Calculated properties

Task: estimate the rVV10 result for Pt$_{2}$HfSe$_{5}$Te (P3m1) (remark: without LO-TO splitting).
Answer: highest zone-center phonon 211 cm-1

Task: estimate the GGA-PBEsol result for W3Mo (Pm-3n).
Answer: formation energy 0.1 eV/atom

Q: What does AM05 give for Ru$_{2}$TiCN$_{2}$ (Cm)?
A: The calculated band gap is 0.0 eV.

Q: What does r²SCAN give for RuCo2Ga (Fm-3m) (on the lattice of FeCo2Ga) (remark: without LO-TO splitting)?
A: The highest zone-center phonon is 285 cm-1.

Task: estimate the SCAN result for ordered Mg$_{0.4}$Hg$_{0.6}$Te (I$\bar{4}$m2) (remark: doubtful: it includes the strain energy of another functional's geometry).
Answer: formation energy -0.5 eV/atom

Q: What does AK13 give for Pb$_{2}$TeI$_{2}$ (R$\bar{3}$m)?
A: The electron effective mass is 0.55 m_e.

Q: What does PET-OMat-S (machine-learned potential) give for Al$_{3}$Cu$_{2}$Ru (P4/mmm)?
A: The lowest optical phonon at the zone centre (negative if imaginary) is 113.6 cm⁻¹.

Task: estimate the HSE result for ordered Mg$_{0.5}$Hg$_{1.5}$La (P4/mmm) (remark: doubtful: it relaxed to a cell whose proportions differ from the given one's by over 8%; without LO-TO splitting).
Answer: highest zone-center phonon 169 cm-1

Task: estimate the PET-OMAD-S (machine-learned potential) result for CuGeAsTe (R3m).
Answer: formation energy 0.0 eV/atom

Q: What does DFT-LDA give for CsClF$_{6}$ (R$\bar{3}$m)?
A: The volume is 16 Å³/atom.

Task: estimate the HISS result for InAgAuPd (I$\bar{4}$m2).
Answer: elastic constant C13 123.3 GPa, elastic constant C33 138.4 GPa, elastic constant C44 59.32 GPa, Poisson's ratio (Hill average) 0.404, longitudinal speed of sound in a polycrystal 3.557 km/s and transverse speed of sound in a polycrystal 1.426 km/s

Q: What does r²SCAN give for MgCs$_{2}$GeCl$_{6}$ (Fm$\bar{3}$m)?
A: The electron effective mass is 0.45 m_e.

Q: What does HSE give for B$_{2}$PSb (P$\bar{4}$m2) (sheared by +3.38% between the [110] and [001] axes)?
A: The calculated band gap is 1.1 eV.

Q: What does HSE06+D3(BJ) give for Mg2Ga2Se3Te2 (P-3m1) (remark: doubtful: it includes the strain energy of another functional's geometry)?
A: The formation energy is -0.9 eV/atom.

Task: estimate the HSE result for WVNb (Imma).
Answer: calculated band gap 0.0 eV

Q: What does GGA-PBEsol give for FrAt (Pm$\bar{3}$m)?
A: The volume is 51 Å³/atom.